Simulation summary

W impurity at the hcp Ru (11-21)[1-100] symmetric tilt GB, solute coverage 1.19 atoms/nm² | DFT (PBEsol) (remark: the same calculation in r2SCAN missed its lab check) | segregation energy at the most favorable segregation site, referenced to the lowest-energy bulk Ru site (negative means segregation is favorable): -0.17 eV